DFT results

epsilon-GaTe (P-6m2), sheet, 3 layers | r²SCAN+D3(BJ) | avg. NN distance r_NN 2.546 Å | out-of-plane distance between the outermost atoms 21.92 Å | average layer-to-layer distance 8.488 Å